Calculated properties

Q: What does r²SCAN give for copper zinc manganese oxide (CuZn2Mn3O8) (P-1, no. 2) (remark: the magnetic order is undecided)?
A: The highest magnetic moment on any atom is 3.26 μB, the μ0M is 0.16 T and the energy by which FM order is favored over the best competing order is -21 meV per magnetic atom.

Q: What does r²SCAN give for strontium tungsten molybdenum oxide (SrWMoO7) (Aem2, no. 39)?
A: The formation energy is -2.51 eV per atom.

Q: What does r²SCAN give for Li2IrSn intermetallic (F-43m, no. 216)?
A: The calculated band-gap energy is 0.00 eV.

Task: estimate the r²SCAN result for SmBiO (P4/nmm).
Answer: cell volume per atom 22.8 Å^3/atom

Q: What does r²SCAN give for Mn2NiSn6 (I4/m)?
A: The cell volume per atom is 20.2 Å^3/atom.

Task: estimate the r²SCAN result for vanadium molybdenum hydride (VMo3H4) (P63/mmc, no. 194) (treated as non-magnetic).
Answer: cell volume per atom 8.5 Å^3/atom

Q: What does G0W0 with spin-orbit coupling give for wurtz-kesterite Li2ZnSnSe4?
A: The calculated band-gap energy is 3.03 eV.
In experiments on Li2ZnSnSe4 (Pc), the band gap is 1.87 eV (monoclinic).

Task: estimate the r²SCAN result for potassium gold selenide (KAuSe2) (P4/mbm, no. 127).
Answer: bulk modulus B 25 GPa